Simulation summary

V_S× in titanium sesquisulfide (P3̄1c) (40-atom supercell, Ti-rich conditions) was studied in PBEsol, where its formation energy equals 0.95 eV.

Co_Mo× in CoIr₂Mo (I4/mmm) (supercell size: 32 atoms, reference: pure elements) was studied in MACE-MPA-0 (machine-learned potential), where its formation energy equals 1.01 eV.